First-principles data

Task: estimate the r2SCAN with spin–orbit coupling + Boltzmann transport with a constant mean free path result for Al$_{2}$Zr$_{3}$ [P4$_{2}$/mnm, tetragonal] (r2SCAN structure) (remark: the same calculation in r2SCAN missed its lab check; so anisotropic that a polycrystal's value can lie far from the mean).
Answer: ordinary weak-field Hall coefficient at 295 K (negative if electron-like) (field along a) 1.31 ×10⁻¹⁰ m³/C, ordinary weak-field Hall coefficient at 295 K (negative if electron-like) (field along c) 4.07 ×10⁻¹⁰ m³/C and ordinary weak-field Hall coefficient at 295 K (negative if electron-like) (averaged over directions) 2.23 ×10⁻¹⁰ m³/C

Task: estimate the LAK + Boltzmann transport with a constant relaxation time result for AuLaSb [P6$_{3}$/mmc, hexagonal] (r2SCAN structure) (remark: the same calculation in r2SCAN missed its lab check on Hall coefficients for a constant mean free path; without dispersion, so weakly bound layers or chains may lie too far apart; its Fermi surface is small, so slight doping could change this greatly).
Answer: ordinary weak-field Hall coefficient at 295 K (negative if electron-like) (field along a) 90.9 ×10⁻¹⁰ m³/C, ordinary weak-field Hall coefficient at 295 K (negative if electron-like) (field along c) 91.6 ×10⁻¹⁰ m³/C and ordinary weak-field Hall coefficient at 295 K (negative if electron-like) (averaged over directions) 91.1 ×10⁻¹⁰ m³/C

Task: estimate the LAK + Boltzmann transport with a constant relaxation time result for LaRuGe [P4/nmm] (r2SCAN structure) (remark: the same calculation in r2SCAN missed its lab check on Hall coefficients for a constant mean free path; a component's sign depends on the scattering that is assumed).
Answer: ordinary weak-field Hall coefficient at 295 K (negative if electron-like) (field along a) -0.608 ×10⁻¹⁰ m³/C, ordinary weak-field Hall coefficient at 295 K (negative if electron-like) (field along c) 3.62 ×10⁻¹⁰ m³/C and ordinary weak-field Hall coefficient at 295 K (negative if electron-like) (averaged over directions) 0.801 ×10⁻¹⁰ m³/C

Q: What does PBEsol + Boltzmann transport with electron-phonon scattering give for Na [P6$_{3}$/mmc, hexagonal] (remark: the same calculation in r2SCAN missed its lab check on Hall coefficients for a constant mean free path)?
A: The ordinary weak-field Hall coefficient at 295 K (negative if electron-like) (field along a) is -2.27 ×10⁻¹⁰ m³/C, the ordinary weak-field Hall coefficient at 295 K (negative if electron-like) (field along c) is -2.27 ×10⁻¹⁰ m³/C, the ordinary weak-field Hall coefficient at 295 K (negative if electron-like) (averaged over directions) is -2.27 ×10⁻¹⁰ m³/C and the phonon-limited Hall mobility at 295 K (from the means over directions) is 67 cm²/(V s).

Task: estimate the RPBE + Boltzmann transport with electron-phonon scattering result for B2 BeCu (remark: the same calculation in r2SCAN missed its lab check on Hall coefficients for a constant mean free path).
Answer: ordinary weak-field Hall coefficient at 295 K (negative if electron-like) 0.325 ×10⁻¹⁰ m³/C and phonon-limited Hall mobility at 295 K 7.4 cm²/(V s)

Task: estimate the HSE06 + Boltzmann transport with a constant mean free path result for pyrite CuTe$_{2}$ (r2SCAN structure) (remark: the same calculation in r2SCAN missed its lab check).
Answer: ordinary weak-field Hall coefficient at 295 K (negative if electron-like) 1.86 ×10⁻¹⁰ m³/C

Q: What does PBEsol + Boltzmann transport with electron-phonon scattering give for Hf2Zn [I4/mmm] (remark: the same calculation in r2SCAN missed its lab check on Hall coefficients for a constant mean free path)?
A: The ordinary weak-field Hall coefficient at 295 K (negative if electron-like) (field along a) is -3.88 ×10⁻¹⁰ m³/C, the ordinary weak-field Hall coefficient at 295 K (negative if electron-like) (field along c) is -3.00 ×10⁻¹⁰ m³/C, the ordinary weak-field Hall coefficient at 295 K (negative if electron-like) (averaged over directions) is -3.59 ×10⁻¹⁰ m³/C and the phonon-limited Hall mobility at 295 K (from the means over directions) is 11 cm²/(V s).

Task: estimate the PBEsol + Boltzmann transport with a constant mean free path result for C49 TiSi$_{2}$ (r2SCAN structure, axes a < c < b) (remark: the same calculation in r2SCAN missed its lab check; a component's sign depends on the scattering that is assumed; so anisotropic that a polycrystal's value can lie far from the mean).
Answer: ordinary weak-field Hall coefficient at 295 K (negative if electron-like) (field along a) -8.49 ×10⁻¹⁰ m³/C, ordinary weak-field Hall coefficient at 295 K (negative if electron-like) (field along b) 0.388 ×10⁻¹⁰ m³/C, ordinary weak-field Hall coefficient at 295 K (negative if electron-like) (field along c) -1.56 ×10⁻¹⁰ m³/C and ordinary weak-field Hall coefficient at 295 K (negative if electron-like) (averaged over directions) -3.22 ×10⁻¹⁰ m³/C

Task: estimate the LAK + Boltzmann transport with a constant relaxation time result for CrSi2-type TaGe$_{2}$ (r2SCAN structure) (remark: the same calculation in r2SCAN missed its lab check on Hall coefficients for a constant mean free path).
Answer: ordinary weak-field Hall coefficient at 295 K (negative if electron-like) (field along a) 0.691 ×10⁻¹⁰ m³/C, ordinary weak-field Hall coefficient at 295 K (negative if electron-like) (field along c) 1.29 ×10⁻¹⁰ m³/C and ordinary weak-field Hall coefficient at 295 K (negative if electron-like) (averaged over directions) 0.892 ×10⁻¹⁰ m³/C

Task: estimate the r2SCAN + Boltzmann transport with a constant relaxation time result for MgRh6P4 [P-6m2] (r2SCAN structure) (remark: this method missed its lab check on Hall coefficients for a constant mean free path; the mean Hall coefficient's sign depends on the scattering that is assumed).
Answer: ordinary weak-field Hall coefficient at 295 K (negative if electron-like) (field along a) -4.06 ×10⁻¹⁰ m³/C, ordinary weak-field Hall coefficient at 295 K (negative if electron-like) (field along c) 1.15 ×10⁻¹⁰ m³/C and ordinary weak-field Hall coefficient at 295 K (negative if electron-like) (averaged over directions) -2.32 ×10⁻¹⁰ m³/C

Task: estimate the LAK + Boltzmann transport with a constant relaxation time result for ε1-Cu$_{3}$Ge (r2SCAN structure, axes a < c < b) (remark: the same calculation in r2SCAN missed its lab check on Hall coefficients for a constant mean free path).
Answer: ordinary weak-field Hall coefficient at 295 K (negative if electron-like) (field along a) 1.40 ×10⁻¹⁰ m³/C, ordinary weak-field Hall coefficient at 295 K (negative if electron-like) (field along b) 0.534 ×10⁻¹⁰ m³/C, ordinary weak-field Hall coefficient at 295 K (negative if electron-like) (field along c) 1.09 ×10⁻¹⁰ m³/C and ordinary weak-field Hall coefficient at 295 K (negative if electron-like) (averaged over directions) 1.01 ×10⁻¹⁰ m³/C

Q: What does r2SCAN + Boltzmann transport with a constant relaxation time give for Rh$_{3}$Te$_{8}$ [R$\bar{3}$, rhombohedral] (r2SCAN structure) (remark: this method missed its lab check on Hall coefficients for a constant mean free path; without dispersion, so weakly bound layers or chains may lie too far apart; so anisotropic that a polycrystal's value can lie far from the mean)?
A: The ordinary weak-field Hall coefficient at 295 K (negative if electron-like) (field along a) is -12.1 ×10⁻¹⁰ m³/C, the ordinary weak-field Hall coefficient at 295 K (negative if electron-like) (field along c) is -15.3 ×10⁻¹⁰ m³/C and the ordinary weak-field Hall coefficient at 295 K (negative if electron-like) (averaged over directions) is -13.2 ×10⁻¹⁰ m³/C.

Q: What does HSE06 + Boltzmann transport with a constant mean free path give for CuTiSi [Pnma, orthorhombic] (r2SCAN structure, axes b < a < c) (remark: the same calculation in r2SCAN missed its lab check)?
A: The ordinary weak-field Hall coefficient at 295 K (negative if electron-like) (field along a) is 1.08 ×10⁻¹⁰ m³/C, the ordinary weak-field Hall coefficient at 295 K (negative if electron-like) (field along b) is 5.45 ×10⁻¹⁰ m³/C, the ordinary weak-field Hall coefficient at 295 K (negative if electron-like) (field along c) is 1.89 ×10⁻¹⁰ m³/C and the ordinary weak-field Hall coefficient at 295 K (negative if electron-like) (averaged over directions) is 2.81 ×10⁻¹⁰ m³/C.

Q: What does LAK + Boltzmann transport with a constant mean free path give for Os$_{5}$Sc$_{2}$B$_{4}$ [Pbam, orthorhombic] (r2SCAN structure, axes c < a < b) (remark: the same calculation in r2SCAN missed its lab check; so anisotropic that a polycrystal's value can lie far from the mean)?
A: The ordinary weak-field Hall coefficient at 295 K (negative if electron-like) (field along a) is 19.4 ×10⁻¹⁰ m³/C, the ordinary weak-field Hall coefficient at 295 K (negative if electron-like) (field along b) is -42.8 ×10⁻¹⁰ m³/C, the ordinary weak-field Hall coefficient at 295 K (negative if electron-like) (field along c) is -18.9 ×10⁻¹⁰ m³/C and the ordinary weak-field Hall coefficient at 295 K (negative if electron-like) (averaged over directions) is -14.1 ×10⁻¹⁰ m³/C.

Task: estimate the r2SCAN + Boltzmann transport with a constant mean free path result for SnCu$_{4}$Sc [F$\bar{4}$3m, cubic] (r2SCAN structure) (remark: this method missed its lab check; the lattice has imaginary phonons at 295 K in one or more functionals).
Answer: ordinary weak-field Hall coefficient at 295 K (negative if electron-like) -2.30 ×10⁻¹⁰ m³/C

Task: estimate the PBEsol + Boltzmann transport with a constant relaxation time result for α-Ta$_{5}$Si$_{3}$ (r2SCAN structure) (remark: the same calculation in r2SCAN missed its lab check on Hall coefficients for a constant mean free path).
Answer: ordinary weak-field Hall coefficient at 295 K (negative if electron-like) (field along a) -4.89 ×10⁻¹⁰ m³/C, ordinary weak-field Hall coefficient at 295 K (negative if electron-like) (field along c) -7.71 ×10⁻¹⁰ m³/C and ordinary weak-field Hall coefficient at 295 K (negative if electron-like) (averaged over directions) -5.83 ×10⁻¹⁰ m³/C